Simulation summary

Crystal & Space group & System & Theory & Result \\
\hline
BaThSbS & R3m & (10-14) surface & r²SCAN+rVV10 & surface energy γ 0.65 J m⁻² \\
LiBiZnO$_{2}$(SO$_{4}$) & Pnma & (212) slab & DFT-PBEsol & surface energy γ 0.46 J m⁻² \\
La$_{2}$O(201) slab & P4/mmm & - & DFT-r2SCAN & surface energy γ 0.86 J m⁻² \\
KMo4S8 & P-1 & - & DFT-r2SCAN & shear modulus 21 GPa; modulus of elasticity 53 GPa \\
NaAlTe$_{2}$ & Fdd2 & - & r²SCAN+rVV10 & volume 31.5 Å³ per atom \\
cubic Ag$_{2}$MoO$_{4}$ & - & - & the study of doping limits (r²SCAN, against HSE06's band edges) & E$_{C}$ − E$_{F}$ at the n-type doping limit 1.65 eV \\
NaIrSeS & P3m1 & (10-13) surface & r²SCAN+rVV10 & surface energy γ 0.89 J m⁻² \\
Sr4Zr3O10 & Pbca & - & DFT-r2SCAN & E$_{f}$ -3.52 eV/atom \\
Ti2Mn3Co & P63/mmc & - & DFT-r2SCAN & volume 14.2 Å³ per atom \\
CsHf$_{8}$Zn$_{2}$Bi$_{4}$ & P4/mmm & - & r²SCAN+rVV10 & volume 26.4 Å³ per atom \\
RaSiN$_{2}$(010) slab & Cmce & - & r²SCAN+rVV10 & electron affinity (semilocal DFT) -1.71 eV; ionization energy (IE) calculated with a semilocal XC functional 1.56 eV \\
PbSnTa$_{2}$S$_{4}$ & P3m1 & - & r²SCAN+rVV10 & E$_{f}$ -0.92 eV/atom \\